We ran r2SCAN+U on monoclinic MgFe3O10P2 (P21/c) and found that its spin polarisation of a current along its best direction is 0.0 %, its largest altermagnetic splitting is 0.00 eV, its mean altermagnetic splitting is 0.000 eV and its lead of the best altermagnetic order over the best other is -6.5 meV per magnetic atom.

We ran r2SCAN on monoclinic Mn3Rb2O4 (C2/c) and found that its spin polarisation of a current along its best direction is 0.0 %, its largest altermagnetic splitting is 0.00 eV, its mean altermagnetic splitting is 0.000 eV and its lead of the best altermagnetic order over the best other is -30.5 meV per magnetic atom.

When rhombohedral VLiI3 (R3c) is calculated with r2SCAN+rVV10, the spin polarisation of a current along its best direction is 0.0 %, the largest altermagnetic splitting is 0.00 eV, the mean altermagnetic splitting is 0.000 eV and the lead of the best altermagnetic order over the best other is -11.4 meV per magnetic atom.

When orthorhombic TiMnCaSrO6 (Pma2) is calculated with r2SCAN+U, the spin polarisation of a current along its best direction is 0.0 %, the largest altermagnetic splitting is 0.00 eV, the mean altermagnetic splitting is 0.000 eV and the lead of the best altermagnetic order over the best other is -0.2 meV per magnetic atom.